AlFHfN2 (space group P-6m2, no. 187), (11-20)-oriented surface, 6.6 Å film by optB88-vdW → electron affinity χ 4.47 eV
ordered Ge0.25Si0.75O2 (space group Pmmm, no. 47), neutral O interstitial (O(i)), 36-atom cell by PBE0 → calculated maximum bandgap in the neighbourhood of the Fermi energy 6.523 eV, calculated HOMO-LUMO energy gap ΔEHL 6.523 eV
ordered In0.5Al0.125Ga0.375S0.5Se0.5 (space group Pm, no. 6) by PBE+D3(BJ) → density 4.679 g/cm³, avg. NN distance rNN 2.478 Å, a-axis lattice constant 6.602 Å, b lattice parameter 3.817 Å, cell parameter along the c axis 16.05 Å, conventional unit cell angle β 90.06 °
ordered Sn0.25Si0.25Ge0.5 (space group P-4m2, no. 115) by PBEsol → average DOS within approximately ±0.4 eV of the Fermi level 0.048 states/eV per atom, E_mix (ref. SiGe and SnGe, both F-43m) 41.95 meV/atom
zinc-blende InSb (space group F-43m) by HSE06 → calculated energy band gap 0.22 eV; vs observed: band gap = 0.17 eV (zincblende, 300 K)
GaB5As6 (space group Cm) by HSE06@PBE → calculated energy band gap 1.15 eV
Janus SnSSe (space group P3m1), sheet, 1 layer by r2SCAN+D3(BJ) (remark: doubtful: it includes the strain energy of another functional's geometry) → formation enthalpy -0.44 eV/atom
CuPt-ordered InGaSb2 (space group R3m), Mg substituting for Ga, 1 in 7 by PBEsol → substitution energy E_sub -0.01 eV
Ga3As2Sb (space group Cc), (010) surface, 10.7 Å film by PBEsol → surface formation energy 0.53 J m-2
NbSi2Ti (space group Immm, no. 71), Si-site As (As(Si)), under +0.5% of biaxial strain in the (001) plane (on the ordered crystal's own axes), 25% As by PBEsol → average DOS within approximately ±0.4 eV of the Fermi level 0.525 states/eV per atom
ordered Na2Mg0.5Cd0.5Cl4 (space group P2/m, no. 10) by PBEsol → vL (polycrystal) 4.088 km s⁻¹, shear sound speed (polycrystalline) 2.151 km s⁻¹, elastic Debye temperature θD 253.5 K
FePTe3, neutral vacancy on the P sublattice (V(P)) in a sheet, 30-atom cell, from the pure elements by PBE → formation energy 0.36 eV
NiPtSi2 (space group Pmc2_1, no. 26), (010)-oriented surface, 22.9 Å film by PBE (remark: doubtful: it includes the strain energy of another functional's geometry) → surface formation energy 1.96 J m-2
Ga3PSb2 (space group Imm2), (010) surface, 19.0 Å film by PBEsol → ionization potential (IP) 4.57 eV
HfMoN2 (space group P-6m2, no. 187), (11-20)-oriented surface, 7.3 Å film by PBEsol → work function Φ 4.09 eV
LiMg6MnO8 (space group P4/mmm), Cl substituting for O (next to 6 Mg), 1 in 16 by PBE → average DOS within approximately ±0.4 eV of the Fermi level 0.073 states/eV per atom, DOS spin polarization near EF 85.40 %, net spin magnetisation per cell 9.005 Bohr magnetons, largest local spin magnetic moment μ_spin 4.050 Bohr magnetons